DFT results

Q: What does PBE0-D3(BJ)/SMD//B3LYP-D4 give for the aqueous oxidation of the Si-H bond of Si-H at a corner of a ten-atom cage cut from silicon and capped with H, as on a (111) face (a cluster model of silicon) by H2O2 with NH3 (3 further explicit waters, etchant at 1 mol/L, its parts already together, multistep oxidation) (remark: this method missed its lab check)?
A: The free energy of the pre-reaction complex with respect to the isolated reactants at 25 °C is 22.7 kJ/mol, the Gibbs free energy of the first transition state (Si-O bond formation) relative to the separated reactants at 25 °C is 64.1 kJ/mol, the ΔG(separated reactants → intermediate adduct) at 25 °C is 58.5 kJ/mol, the free energy of the second transition state (H–O bond forming, Si–H and O–O bonds breaking, hydrogen transfer) with respect to the isolated reactants at 25 °C is 100.1 kJ/mol and the G_rel of the product complex (25 °C, reference: infinitely separated reactants) is -379.8 kJ/mol.

Task: estimate the HSE06 on r²SCAN geometries result for an O atom (bonded to 2 In and 2 Zn; 3.32 Å from the defect) at an O vacancy holding two H (charge 0; as two H on metals; the missing O was bonded to 2 In and 2 Zn; nearest metals In at 2.0 Å, Zn at 2.1 Å, Zn at 2.2 Å, In at 2.9 Å and Ga at 3.1 Å) in amorphous mixed oxide of indium, gallium and zinc in the atomic proportions 1:1:4 (remark: such values missed their lab check; a learned potential made the glass).
Answer: ¹⁷O NMR quadrupolar coupling parameter C_Q 3.05 MHz

Q: What does PBEsol on rescaled r²SCAN geometries give for a free-standing 0.42 nm thick (11-20) film of Pd2Al3 in P-3m1 (2 atomic layers) (remark: not checked against measurements)?
A: The energy per atom relative to the bulk crystal at 0 K is 0.718 eV/atom and the effective surface energy γ_eff at 0 K (excess energy per nominal area) is 1.53 J/m2.

Q: What does rev-vdW-DF2 give for HCHO adsorbed on Rh(111) precovered with hexafluoroacetylacetonate at 1.3 per nm² (1.57 nm² cell, hfac: hexafluoroacetylacetonate)?
A: The net atoms-in-molecules (AIM) charge of the adsorbate is -0.37 e, the adsorption-induced work function change is -0.10 eV and the largest harmonic frequency of the adsorbed species is 2995 cm⁻¹.